1. amorphous SiO2 with 4.1 OH per nm², reaction O-[C3H9Si]* + Ru(EtCp)2 → O-Ru(EtCp)* + [C3H9Si]EtCp (Ru(EtCp)2 = bis(ethylcyclopentadienyl)ruthenium) at a full inhibitor layer of (diethylamino)trimethylsilane (bound by SiMe3(NEt2) + H* → SiC3H9* + C4H11N; 2.8 per nm²), less one molecule per cell,, 1.45 nm² cell, gas at 10 Pa: transition-state theory on r2SCAN+rVV10 (remark: not checked against measurements; a higher saddle may lie on the way; from a constrained structure, not a true saddle; one patch of a glass that a learned potential made; the slab has a lower form; with estimated vibrations) log10 of the frequency factor for reaction of the adsorbed molecule in s⁻¹ at 250 °C 11.1, decadic logarithm of the rate coefficient in s⁻¹ for reaction out of the adsorbed state at 250 °C -26.7